Simulation summary

1. α-Al2O3 in R-3c, N on O's site next to Zn on Al's site, charge -1, spin 1/2, about C1 symmetry, nucleus: Zn with 5 O at 1.94 to 2.19 Å and 1 N at 2.20 Å, part of the defect, 2.2 Å from the atom with the most spin: DFT-HSE06 (remark: the isotropic part lacks core polarization) ⁶⁷Zn HFC tensor eigenvalue of least magnitude -2.57 MHz, principal component of A(⁶⁷Zn) with the second-largest absolute value -4.30 MHz, ⁶⁷Zn principal hyperfine coupling constant (largest in magnitude) 13.1 MHz
2. bixbyite In2O3 in Ia-3, N on O's site next to Zn on In's site, charge +1, spin 1/2, on the In site with 6 O at a mean 2.19 Å, about C1 symmetry, nucleus: Zn with 5 O at 2.02 to 2.15 Å, part of the defect, 2.34 Å from the atom with the most spin: DFT-HSE06 (remark: the isotropic part lacks core polarization) ⁶⁷Zn HFC tensor eigenvalue of least magnitude -20.4 MHz, principal component of A(⁶⁷Zn) with the second-largest absolute value -23.3 MHz, ⁶⁷Zn principal hyperfine coupling constant (largest in magnitude) -27.6 MHz
3. ZnO, N-S pair (N_{O}–S_{O}), charge 0, spin 1/2, about Cs symmetry, nucleus: Zn with 1 N at 1.97 Å and 3 O at 2.00 Å, 1.97 Å from the atom with the most spin: DFT-HSE06 (remark: the isotropic part lacks core polarization) ⁶⁷Zn HFC tensor eigenvalue of least magnitude -10.1 MHz, principal component of A(⁶⁷Zn) with the second-largest absolute value -17.5 MHz, ⁶⁷Zn principal hyperfine coupling constant (largest in magnitude) -18.6 MHz